Formula  Symmetry  Theory  Remark  Result
2H-NbSe2  P63/mmc  r2SCAN+rVV10  the magnetic order is undecided  magnetic moment 0.3 μB/atom
Gd3Ta4Ge4  I4/mmm  r2SCAN  -  largest atomic moment 7.28 μB; magnetisation 1.16 T; size of the spin polarisation at Fermi level 35 %; lead of parallel spins over the best other order 11 meV per magnetic atom
Cr2H7K  Amm2, No. 38  r2SCAN  -  formation energy -0.1 eV/atom
Co2Cs2MgSe4  P42/nnm, No. 134  r2SCAN+rVV10  -  largest altermagnetic splitting 0.44 eV; mean altermagnetic splitting 0.078 eV; lead of the best altermagnetic order over the best other 0.0 meV per magnetic atom
Al4CePt4  Cmme, No. 67  r2SCAN  -  density 11.17 g/cm³; energy above competing phases 4 meV/atom; cohesive energy 5.69 eV/atom; states at Fermi level 0.52 per eV per atom
NiAs-type MnSe  P63/mmc  r2SCAN  -  largest atomic moment 4.33 μB; magnetisation 0.00 T; lead of parallel spins over the best other order -179 meV per magnetic atom
O6PdPt2Zn  Cmmm, No. 65  r2SCAN  -  magnetic moment 0.0 μB/atom
CaCu2P2Sr  P63/mmc, No. 194  HSE06  -  formation energy -0.9 eV/atom